{"formula": "Tl2MoO2S2", "sg": "C2/c", "case": "on the lattice of K2MoO2S2", "xc": "SevenNet-l3i5 (machine-learned potential)", "remark": "without LO-TO splitting", "highest phonon wavenumber at q = 0 (without LO–TO splitting) [1/cm]": 811}
{"formula": "Ca₂AgAs", "sg": "No. 225", "xc": "MS2", "enthalpy of formation [eV per atom]": -0.68}
{"formula": "Cs2GeF2Cl4", "sg": "I4/mmm", "case": "at 4 GPa", "xc": "r²SCAN", "computed direct band gap [eV]": 3.151}
{"formula": "MoRuNi₂", "sg": "No. 12", "xc": "BLYP", "computed bandgap [eV]": 0.00}
{"formula": "TaAu₂", "sg": "No. 139", "xc": "LDA", "enthalpy of formation [eV per atom]": -0.03}
{"formula": "CuHg2GaTe3S", "sg": "Cm", "case": "+1.2% biaxial strain in the (001) plane", "xc": "r²SCAN", "remark": "without LO-TO splitting", "highest phonon wavenumber at q = 0 (without LO–TO splitting) [1/cm]": 283}
{"formula": "BaPH", "sg": "No. 160", "xc": "r2SCAN-L", "computed bandgap [eV]": 0.99}
{"formula": "LaYPt2", "sg": "Amm2", "xc": "GGA-PBEsol", "softest optical mode frequency at q = 0 (negative if unstable) [1/cm]": 66.96}
{"formula": "spinel cadmium indium oxide", "case": "+2% biaxial strain in the (110) plane, other dimensions held", "xc": "r²SCAN", "average nearest-neighbor distance ⟨d_NN⟩ [Å]": 2.212, "minimum distance from O to its nearest neighbors [Å]": 2.205, "longest O bond length in the first coordination shell [Å]": 2.246}
{"formula": "Cu₂La₂Sb₂N", "sg": "No. 139", "xc": "PET-OMAD-S (machine-learned potential)", "enthalpy of formation [eV per atom]": -0.60}
{"formula": "RbScGeCl₆", "sg": "No. 149", "case": "-2.25% biaxial strain in the (10-10) plane", "xc": "GW (G0W0 from PBE)", "computed bandgap [eV]": 5.75}
{"formula": "TiZn₃", "sg": "No. 194", "case": "on the lattice of ZrZn3", "xc": "r²SCAN", "average nearest-neighbor distance ⟨d_NN⟩ [Å]": 2.731, "mean bond length between the Ti site and its 12 nearest neighbours [Å]": 2.844}
{"formula": "ScCoC₂", "sg": "No. 38", "case": "on the lattice of YCoC2", "xc": "LDA", "DOS near E_F (about ±0.2 eV) [states/eV per atom]": 0.447, "average v_F [10⁵ m/s]": 2.611}
{"formula": "InGa₅Sb₆", "sg": "No. 156", "case": "-2% biaxial strain in the (10-10) plane", "xc": "PET-OMat-S (machine-learned potential)", "mean atomic volume [Å³/atom]": 30.3}
{"formula": "Zr₄GaZnC₂", "sg": "No. 187", "xc": "HSE", "elastic tensor component C33 [GPa]": 201.2, "elastic tensor component C44 [GPa]": 29.12, "Poisson's ratio (Voigt–Reuss–Hill average)": 0.295}
{"formula": "Si₃Ge₂Sn", "sg": "No. 119", "case": "-2.4% uniaxial strain along [001]", "xc": "GFN1-xTB (tight binding)", "strain energy [meV/atom]": 2.918, "uniaxial stress (tension positive) [GPa]": -1.571}
{"formula": "Sn₂HfGeN₄", "sg": "No. 8", "xc": "GGA-PBEsol", "orientationally averaged effective hole mass (harmonic average) [mₑ]": 0.517, "Hill-averaged shear modulus G_H [GPa]": 49.65, "modulus of elasticity (Hill average) [GPa]": 126.6, "Poisson's ratio (Voigt–Reuss–Hill average)": 0.275, "isotropic aggregate V_P [km s⁻¹]": 4.636}
{"formula": "distrontium silicate (Sr₂SiO₄)", "sg": "No. 70", "xc": "HSE", "softest optical mode frequency at q = 0 (negative if unstable) [1/cm]": 70.66}
{"formula": "CaBiS2Br", "sg": "C2/m", "xc": "DD-RSH-CAM", "computed bandgap [eV]": 3.10}
{"formula": "In2B6N5P3", "sg": "P3m1", "xc": "PET-OMat-S (machine-learned potential)", "softest optical mode frequency at q = 0 (negative if unstable) [1/cm]": 44.48}
{"formula": "LiZrRuBi", "sg": "No. 216", "xc": "SevenNet-0+D3(BJ) (machine-learned potential)", "mean atomic volume [Å³/atom]": 17.8}
{"formula": "Sr3Ca3GeO8", "sg": "C2/m", "xc": "r²SCAN", "ε(0)": 15.8}
{"formula": "CdZn₃Se₂Te₂", "sg": "No. 6", "case": "-3.6% biaxial strain in the (010) plane, other dimensions held", "xc": "SOGGA", "strain energy [meV/atom]": 30.61, "average in-plane stress (tensile positive) [GPa]": -5.371}
{"formula": "Ti5VAl2C4", "sg": "P-3m1", "xc": "r²SCAN", "computed bandgap [eV]": 0.00}
{"formula": "Ca₂PbWO₆", "sg": "No. 12", "xc": "r2SCAN+rVV10", "mean atomic volume [Å³/atom]": 14.1}
{"formula": "ScAuO2", "sg": "R-3m", "xc": "MACE-MPA-0+D3(BJ) (machine-learned potential)", "mean atomic volume [Å³/atom]": 13.9}
{"formula": "Mg2Cd3S5", "sg": "R3m", "case": "at 1 GPa", "xc": "GGA-PBEsol", "softest optical mode frequency at q = 0 (negative if unstable) [1/cm]": 29.29, "⟨ε_∞⟩": 5.317, "directionally averaged long-wavelength refractive index": 2.306, "birefringence (n_e − n_o)": -0.024}
{"formula": "In3P2", "sg": "R-3m", "xc": "GGA-PBEsol", "computed bandgap [eV]": 0.00}
{"formula": "Cd4Al", "sg": "Immm", "xc": "WC", "computed bandgap [eV]": 0.00}
{"formula": "Hf₂ZrSeS₅", "sg": "No. 8", "xc": "GGA-PBEsol", "mean atomic volume [Å³/atom]": 22.4}
{"formula": "Ag2SiTe3", "sg": "Cmc21", "xc": "PET-OMat-S (machine-learned potential)", "softest optical mode frequency at q = 0 (negative if unstable) [1/cm]": 20.35, "lattice thermal conductivity at 300 K, averaged over x, y and z [W/mK]": 0.498, "lattice thermal conductivity (κ_xx + κ_yy + κ_zz)/3 at 300 K with one isotope per element [W/mK]": 0.500}
{"formula": "NaCl-type boron monoarsenide", "xc": "LDA", "computed bandgap [eV]": 0.00, "measured": "BAs (cubic, F-43m): band gap 1.81 eV"}